First-principles data

Pca21-phase HfO2 doped with 12.5% Gd and 6.25% Ti (cation-site basis) and containing 3.12% compensating O vacancies (O-site basis), relaxed lattice parameters and positions (zero stress), one Hf26Gd4Ti2O62 SQS, no configurational averaging by r²SCAN+rVV10 (remark: the polar phase is strongly distorted) → effective coordination number of gadolinium 6.9, mean Gd bond length 2.316 Å, effective coordination number of hafnium 6.6, mean Hf bond length 2.128 Å, effective coordination number of titanium 5.4, mean Ti bond length 1.957 Å
P21/c HfO2 with 12.5% of the cations replaced by Gd, charge-balanced by O vacancies at 3.12% site concentration, in-plane cell vectors of the polar phase's (111) plane scaled by +2% biaxial strain, own orientation of lowest energy, one special quasi-random Hf28Gd4O62 cell by r²SCAN+rVV10 → effective coordination number of gadolinium 6.7, mean Gd bond length 2.308 Å, effective coordination number of hafnium 6.5, mean Hf bond length 2.118 Å, effective coordination number of oxygen 3.3, mean O bond length 2.129 Å